When SiHCl3(ads) → SiHCl2(ads) + Cl(ads) on Si-terminated NiSi2(111) at an Cl precoverage of 8.7 nm⁻² (in-plane cell area 1.15 nm²) is calculated with optB88-vdW//rev-vdW-DF2 (remark: not checked against measurements; the surface itself rearranges; the layer rearranges into a higher form than its reference, and a lower one may exist; an adsorbed state may be short-lived), the energy of reaction with all species adsorbed separately is 1.88 eV.

We ran r2SCAN on Cl at the Σ5 (310)[001] symmetric tilt grain boundary in bcc W (solute concentration per unit boundary area: 1.26 nm⁻²) (remark: this method missed its lab check) and found that its lowest segregation energy E_seg,min with respect to the most stable solute site in bulk W (negative if bound) is -2.34 eV.